BaAl2Te4(101) (P4/nbm), 7.8 Å thick film; HISS; valence band maximum below the vacuum level: 6.02 eV